First-principles data

Calculations on Ti$_{2}$NiH$_{2}$ (I4/mmm) with HSE (remark: doubtful: it relaxed to a cell whose proportions differ from the given one's by over 8%) yield a theoretical energy band gap of 0.00 eV.
With LDA, we obtain for RhPSe (P2$_{1}$3) a theoretical energy band gap of 1.20 eV.
Calculations on NbRu (Cmcm) with r²SCAN yield a theoretical energy band gap of 0.00 eV.
With r2SCAN0, we obtain for ordered Ga$_{0.4}$Al$_{0.6}$As (R3m) a theoretical energy band gap of 2.85 eV.
With TASK, we obtain for alpha-BeO (uniaxially strained by +2% along [11$\bar{2}$0], zero transverse strain) a theoretical energy band gap of 9.66 eV. Measurements on unstrained BeO (P63mc) find a band gap of 10.6 eV.
Calculations on Ca$_{2}$Mg$_{2}$AsSe$_{2}$Cl (Imm2) with r2SCAN+D3(BJ) yield a theoretical energy band gap of 2.22 eV.
With HSE, we obtain for Ba$_{2}$SiTe$_{4}$ (P2$_{1}$/m) a theoretical energy band gap of 1.88 eV.
Calculations on Ta$_{4}$Cr$_{3}$ (P6/mmm) (+3.6% [0001] uniaxial strain) with HISS+SOC yield a theoretical energy band gap of 0.00 eV.